r²SCAN+rVV10 run on MgZnI4 (P2/m), sheet, 1 layer finished: directionally averaged hole effective mass (harmonic mean) = 0.516 m_0
MACE-MPA-0 (machine-learned potential) run on orthorhombic ordered Hf0.5Ti0.5N (No. 59) finished: formation enthalpy = -1.79 eV per atom
MACE-MPA-0+D3(BJ) (machine-learned potential) run on cubic La4Pt4Bi3Sb (No. 215) finished: cell volume per atom = 26.6 A^3/atom
LDA run on trigonal HfZrTiN3 (No. 156), under +1.5% of biaxial strain in the (0001) plane finished: density of states within about 0.4 eV of the Fermi energy = 0.338 states/eV per atom
PBEsol run on orthorhombic CsLaSi4 (No. 20) finished: a = 9.245 Å, unit cell dimension b = 9.622 Å, c lattice constant = 6.431 Å, ρ = 4.460 g/cc, mean NN distance = 2.673 Å, average distance from Cs to its 20 nearest neighbors = 3.711 Å
PBE run on scheelite LuVO4, (001) slab, 8.2 Å film (remark: doubtful: it includes the strain energy of another functional's geometry) finished: γ_surf = 0.57 J/m2
vdW-DF run on trigonal ordered GaTe0.75Se0.25 (No. 156), neutral vacancy on the gallium sublattice (V_Ga) (site 2 of 4), 32-atom cell (remark: doubtful) finished: total magnetic moment per cell = 0.306 μ_B, maximum local spin moment = 0.064 μ_B
PBE run on tetragonal PtNiGeSi (No. 99), (110) slab, 7.1 Å film finished: γ_surf = 0.72 J/m2
PBE+D3(BJ) run on orthorhombic CaCdAsI (No. 25) finished: cell volume per atom = 37.7 A^3/atom
PBE run on tetragonal CuInTe2 (No. 122), (110) slab, 8.9 Å film finished: ionization potential (IP) = 4.73 eV
r²SCAN+rVV10 run on zincblende Si0.5Ge0.5 (No. 216), (110) slab, 5.9 Å film, hydrogen-capped finished: conduction band minimum below the vacuum level = 3.10 eV
PBE run on orthorhombic TiSiO4 (No. 65) finished: directionally averaged hole effective mass (harmonic mean) = 1.768 m_0
rev-vdW-DF2 run on rhombohedral CdPSe3 (No. 148), two-dimensional crystal, 2 layers finished: mean NN distance = 2.340 Å, geometric thickness (center to center of the outermost atoms) = 10.29 Å, average spacing between neighboring layers = 6.712 Å
HSE06@PBE run on monoclinic In2S3 (No. 9), magnesium on the indium site (Mg_In) (4-fold site), 25% Mg finished: computed gap between the highest occupied and lowest unoccupied levels = 1.288 eV, total magnetic moment per cell = 1 μ_B, maximum local spin moment = 0.297 μ_B
PW91 run on monoclinic ordered Sn0.5Ge1.5SiN4 (No. 6), gallium on the germanium site (Ga_Ge) (site 2 of 3), 1 in 6 (remark: doubtful: the moment doesn't fit the electron count, so bands are partly filled on this k-mesh) finished: total magnetic moment per cell = 0.622 μ_B, maximum local spin moment = 0.199 μ_B
AM05 run on TiFeB2 (Pmn21), (100) surface, 9.1 Å film (remark: not the ground state) finished: magnetization M = 0.17 μB per atom
LDA run on Ti3AgS3 (P63/mmc), (0001) surface, 11.2 Å film finished: WF = 4.36 eV
PBE run on monoclinic HfZrTiNi3Sn3 (No. 8) finished: cell volume per atom = 18.7 A^3/atom
PBE run on Be2LaScO5 (Cc) (remark: doubtful: it includes the strain energy of another functional's geometry) finished: formation enthalpy = -3.15 eV per atom
r2SCAN run on tetragonal ordered Sc0.75Ga0.25N (No. 139), (100) slab, 9.0 Å film finished: γ_surf = 1.18 J/m2
SCAN run on monoclinic ordered Sb2Se1.5Te1.5 (No. 12), two-dimensional crystal, 2 layers finished: directionally averaged hole effective mass (harmonic mean) = 0.202 m_0
PET-OMAD-S (machine-learned potential) run on β-BaZn2As2, (101) slab, 3.9 Å film finished: γ_surf = 0.58 J/m2
PET-OMat-S+D3(BJ) (machine-learned potential) run on tetragonal MgGa2GeN4 (No. 82), silicon on the gallium site (Si_Ga) (site 2 of 2), 1 in 10 finished: ΔE_sub = -1.58 eV
PBEsol run on Mg2Zn2SiGeO8 (Imm2) finished: formation enthalpy = -2.31 eV per atom
PBE run on L12 Fe3Pt (Pm-3m), (111) surface, 4.2 Å film finished: WF = 4.52 eV
r2SCAN run on trigonal Ga2Al4PAs5 (No. 156), germanium on the arsenic site (Ge_As) (site 5 of 5), 1 in 15 (remark: doubtful: it includes the strain energy of another functional's geometry) finished: ΔE_sub = 2.19 eV
PBEsol run on trigonal SrSnMoO6 (No. 149), (11-20) slab, 10.7 Å film finished: conduction band minimum below the vacuum level = 5.36 eV
r2SCAN run on monoclinic ordered Sn0.25Ge0.25Si0.5O2 (No. 5) finished: average electron effective mass = 0.59 m_0
LDA run on orthorhombic TiVCo2Si2 (No. 31) finished: density of states within about 0.4 eV of the Fermi energy = 0.824 states/eV per atom
PET-OMat-S (machine-learned potential) run on CuAu-ordered Ga2SbAs (P-4m2), Se substituting for Sb, 1 in 8 finished: ΔE_sub = -0.63 eV
HSE06@PBE run on tetragonal SrAgSeF (No. 129), (100) slab, 4.2 Å film finished: conduction band minimum below the vacuum level = 3.15 eV
PBEsol run on InSb, slab model of the (110) surface, about 9 Å thick, with N for the outermost Sb finished: WF = 4.62 eV